DFT results

- clean (101) facet of anatase-phase TiO2, ordered monolayer of the alcohol C10H5F17O (R-OH → RO* + H*, R = 1H,1H,2H,2H-perfluorodecyl, H* on a surface anion), packing density 3.45 molecules/nm², 2 per supercell: optB88-vdW on rev-vdW-DF2 geometries (remark: not checked against measurements; protons moved, so the layer isn't quite the equation's product) reaction energy per molecule (from the uncoated surface and the gas, negative if favourable) -2.17 eV